Simulation summary

Calculations on cubic MgPt2Sc (space group Fm-3m, cubic) with DFT (r2SCAN) yield a shear modulus of 28 GPa and a Young's modulus of 78 GPa. Calculations on orthorhombic phosphorus oxynitride (space group Pca2_1, orthorhombic) with GW (G0W0 from r²SCAN) yield a calculated band gap of 7.4 eV.